We ran HSEsol on the (100) surface of Pt2Cu5Ge in Pbam (5.2 Å film) and found that its vacuum work function is 4.6 eV. We ran GGA-PBEsol on the (11-20) face of trigonal Ag2AuIn intermetallic in P3m1 (9.0 Å film) and found that its vacuum work function is 4.3 eV. We ran r²SCAN on the (110) surface of Fe2Ir3Zn in P4/mmm (5.7 Å film) (remark: doubtful) and found that its vacuum work function is 5.0 eV. When the (11-20) face of trigonal PtNi2Cu3 intermetallic in P3m1 (6.5 Å film) is calculated with HSE (remark: doubtful), the vacuum work function is 4.5 eV. When a (0001) film of La2Pd6P (about 11 Å thick (on the ordered crystal's own axes), with Ni for the outermost Pd) is calculated with WC (remark: doubtful), the vacuum work function is 3.2 eV. When an As_Se center (next to 1 Nb and 2 Zr) in a sheet of Zr2NbSe6 (zirconium niobium selenide) (1 in 18) is calculated with HSE, the vacuum work function is 5.2 eV. We ran DFT-LDA on the (100) surface of MgNi2P2 in I4/mmm (9.6 Å film) and found that its vacuum work function is 4.7 eV. We ran HSE on a (001) film of Ir2Ni (about 12 Å thick ({110} on the underlying cubic axes), with Rh for the outermost Ir) and found that its vacuum work function is 4.1 eV. We ran vdW-DF2 on the (010) surface of Pd5Se in C2/m (10.8 Å film) and found that its vacuum work function is 5.4 eV. When the (110) face of cubic HfZrRuRh intermetallic in F-43m (4.6 Å film) is calculated with r²SCAN, the vacuum work function is 4.0 eV. We ran HSE on the (010) face of monoclinic Sc5S6 (scandium sulfide) in C2/m (10.9 Å film) and found that its vacuum work function is 3.2 eV. When a slab model of the (001) surface of Nb2Ru intermetallic (about 10 Å thick, with Ta for the outermost Nb) is calculated with r²SCAN, the vacuum work function is 4.2 eV.